| Formula | System | Functional | Change in zero-point energy from the separated reactants to the product [eV] |
|---|---|---|---|
| Si(100)(2×1) with two H atoms per dimer (one on each Si) | etch step H(g) → H (on the site's neighbour Si), with none of the surface's bonds parted (the first reaction of H• near the Si-Si back bond of (*O)(*Si)(*SiH)SiH; O inserted in one of its back bonds), cell area 1.18 nm² | r2SCAN+rVV10 | 0.15 |